DFT results

Formula	Space group	Theory	Result
La2Pd4GaSn	P-3m1, trigonal	r2SCAN	5d-projected local density of states at the Fermi level per eV per lanthanum atom 0.66; 4f-projected local density of states at the Fermi level per eV per lanthanum atom 0.080; 4d-projected local density of states at the Fermi level per eV per palladium atom 0.24; 4s-projected local density of states at the Fermi level per eV per gallium atom 0.045; 4p-projected local density of states at the Fermi level per eV per gallium atom 0.70; 5s-projected local density of states at the Fermi level per eV per tin atom 0.029
CaY2Si2	P4/mbm	r2SCAN	3d-projected local density of states at the Fermi level per eV per calcium atom 0.22; 4d-projected local density of states at the Fermi level per eV per yttrium atom 0.50; 3p-projected local density of states at the Fermi level per eV per silicon atom 0.15